First-principles data

compound  system  method  average DOS within approximately ±0.4 eV of the Fermi level [states/eV per atom]
1T-niobium disulfide  Sb dopant on a S site, 1 in 18  r2SCAN+rVV10  0.471